Computed values

rutile GeO2 (P42/mnm, tetragonal), interstitial Ti diffusion, path: the lowest for long-range travel along one line, charge +2 | DD-r²SCAN (remark: not checked against measurements) | migration barrier 1.75 eV | migration volume (positive if pressure raises the barrier) -6.8 Å³ | slope of the migration barrier with tensile biaxial strain in the (001) plane 24 meV/% | slope of the migration barrier with tensile strain under uniaxial stress along [100] (minimum over orientations) -74 meV/% | slope of the migration barrier with tensile strain under uniaxial stress along [100] (maximum over orientations) 86 meV/%
orthorhombic titanium silicide TiSi (Pnma, orthorhombic), interstitial W diffusion, axes b < c < a | RPBE on r²SCAN geometries (remark: not checked against measurements; a lower path may be missing) | migration barrier (along [010]) 1.22 eV | migration barrier (in all three dimensions) 1.60 eV | solution energy at the highest saddle (against bulk W) 6.69 eV | migration barrier as a true interstitial, never resting on a host atom's site 0.51 eV
TiC (Fm-3m), Ti migration by the vacancy mechanism, self-diffusion | PBEsol on r²SCAN geometries (remark: not checked against measurements; a lower path may be missing; activation energies built on it missed their lab check) | migration barrier (in all three dimensions) 4.90 eV
diffusion of the pair of substitutional C and a vacancy on N sites in bulk WC-type TaN | DFT-r2SCAN (remark: not checked against measurements) | migration barrier 4.56 eV
tetragonal titanium nitride Ti2N (P42/mnm, tetragonal), Fe diffusion via vacancies, on Ti's site, paired with a vacancy of Ti | optB86b-vdW on r²SCAN geometries (remark: not checked against measurements; activation energies built on it missed their lab check) | migration barrier (within the (001) plane) 2.26 eV | upper bound on the migration barrier (in all three dimensions) 2.26 eV | top of the highest hop in which the guest moves (above the lowest guest-vacancy pair) 1.96 eV
diffusion of the pair of substitutional Cl and a vacancy on N sites in bulk rock-salt TiN | DFT-r2SCAN (remark: not checked against measurements) | migration barrier 3.72 eV
hexagonal Zr (P63/mmc, hexagonal), Nb diffusion via vacancies, on Zr's site, paired with a vacancy of Zr | RPBE on r²SCAN geometries (remark: not checked against measurements) | migration barrier (within the (001) plane) 0.67 eV | upper bound on the migration barrier (in all three dimensions) 0.77 eV | top of the highest hop in which the guest moves (above the lowest guest-vacancy pair) 0.67 eV | solute-vacancy binding energy (positive if they attract) 0.07 eV
hexagonal tantalum boride TaB2 (P6/mmm, hexagonal), interstitial Mo diffusion | HSE06 on r²SCAN geometries (remark: not checked against measurements; a hybrid on so coarse a k-mesh is unreliable in a metal) | migration barrier (within the (001) plane) 2.83 eV
cubic W (Pm-3n, cubic), interstitial Rh diffusion | RPBE on r²SCAN geometries (remark: not checked against measurements; activation energies built on it missed their lab check) | migration barrier (in all three dimensions) 0.44 eV
TaC (Fm-3m), Cd migration by the vacancy mechanism, on Ta's site, paired with a vacancy of Ta | RPBE on r²SCAN geometries (remark: not checked against measurements; an upper bound; activation energies built on it missed their lab check) | migration barrier (in all three dimensions) 4.97 eV | top of the highest hop in which the guest moves (above the lowest guest-vacancy pair) 1.20 eV
cubic Sc-Al compound ScAl (Pm-3m, cubic), Pd diffusion via vacancies, on Sc's site, paired with a vacancy of Sc | DFT-r2SCAN (remark: not checked against measurements; the whole cell distorts, so it may depend on the cell's size; an upper bound; activation energies built on it missed their lab check) | migration barrier (in all three dimensions) 1.62 eV | top of the highest hop in which the guest moves (above the lowest guest-vacancy pair) 1.55 eV
diffusion of the interstitial N along the coincidence interface of NiAl(110) with two sheets of graphene, matched at 9:20 surface cells, rotated by 30°, graphene strained by 0.8% and -1.2% | RPBE+D4 (remark: the same calculation in r2SCAN missed its lab check; an idealized interface) | migration barrier (along [001]) 1.31 eV | migration barrier (along [1-10]) 1.30 eV | migration barrier in the easiest direction minus the bulk's 0.82 eV | migration barrier in the easiest direction minus the bulk's, plus the segregation energy -0.80 eV